Simulation summary

amorphous SiO2 surface carrying 4.1 × 10¹⁴ OH/cm², band of the torsion of OH bonded to Si (mixed with the C-C stretch of CH3 bonded to C; the higher in wavenumber of 2 such; one mode per cell) at the reacting site after the step O-H* + Hf(NEtMe)4 → O-Hf(NEtMe)3* + HNEtMe, 1.5 nm² surface cell by r²SCAN+rVV10 (remark: one small patch, and a learned potential made the glass; the product may have lower forms) => relative contribution of the named vibration to the band 55 %